Calculated properties

decomposition of adsorbed Ta(NH$_2$)I$_2$ to adsorbed Ta(NH$_2$)I and adsorbed I on the nitrogen-terminated (10-11) face of ε-TaN; rev-vdW-DF2; Ta-I bond length in the transition state (breaking bond): 3.31 Å; ν$_{imag}$ of the transition state (magnitude, slab frozen): 35 cm-1; transition-state net Bader charge of the adsorbate: 0.14 e; zero-point energy correction to the forward activation energy: 0.00 eV
dissociation of adsorbed TaI$_2$ into TaI* and I* on Si-terminated TaSi$_2$(10-12); rev-vdW-DF2; Ta-I bond length in the transition state (breaking bond): 3.42 Å; ν$_{imag}$ of the transition state (magnitude, slab frozen): 57 cm-1; transition-state net Bader charge of the adsorbate: 0.17 e; zero-point energy correction to the forward activation energy: -0.01 eV